{"compound": "Ge3Sn2SiN8", "space_group": "Pm, #6", "method": "PBE", "mean electron mass [m_e]": 0.21}
{"compound": "orthorhombic germanium(II) sulfide", "system": "ultrathin sheet, number of layers: 2", "method": "GLLB-SC", "remark": "doubtful", "mean electron mass [m_e]": 0.30}
{"compound": "Na4Au2SbAs", "space_group": "Amm2, #38", "method": "PBE", "remark": "doubtful", "mean electron mass [m_e]": 0.13}
{"compound": "GeSb2Se4", "space_group": "R3m, #160", "method": "r2SCAN+rVV10", "remark": "doubtful", "mean electron mass [m_e]": 0.18}
{"compound": "TlGaSeTe", "space_group": "P3m1, #156", "system": "ultrathin sheet, number of layers: 2", "method": "PBE+D3(BJ)", "mean electron mass [m_e]": 0.11}
{"compound": "α-PtO2", "space_group": "P-3m1", "system": "sheet, 4 layers", "method": "WC", "mean electron mass [m_e]": 0.91}
{"compound": "Ag3NbTe2S2", "space_group": "Cmm2", "method": "PBEsol", "mean electron mass [m_e]": 1.01}
{"compound": "ordered In0.6Al0.4P", "space_group": "R3m, #160", "method": "PBEsol", "remark": "doubtful", "mean electron mass [m_e]": 0.37}
{"compound": "BiPTa2O4S4", "space_group": "Cm, #8", "method": "PBE", "remark": "doubtful", "mean electron mass [m_e]": 1.17}
{"compound": "BiSbSe2Te", "space_group": "R3m, #160", "system": "ultrathin sheet, 1 ML", "method": "PBEsol+D3(BJ)", "mean electron mass [m_e]": 0.10}
{"compound": "ordered Hg0.5Zn0.5S", "space_group": "P3m1, #156", "method": "PBE", "mean electron mass [m_e]": 0.08}
{"compound": "Y2Sc2In2GaN7", "space_group": "Imm2, #44", "method": "PBEsol", "mean electron mass [m_e]": 0.38}
{"compound": "BPC2", "space_group": "P2221", "method": "RPBE", "mean electron mass [m_e]": 0.39}
{"compound": "Sr2OsH6", "space_group": "Fm-3m", "method": "PBEsol", "mean electron mass [m_e]": 0.73}
{"compound": "Sb2SeTe2", "space_group": "Pm, #6", "method": "PBE", "remark": "doubtful: the gap is so narrow that the bands may be inverted", "mean electron mass [m_e]": 0.12}
{"compound": "titanium(IV) bromide (TiBr4)", "space_group": "C2/c, #15", "method": "LDA", "mean electron mass [m_e]": 2.73}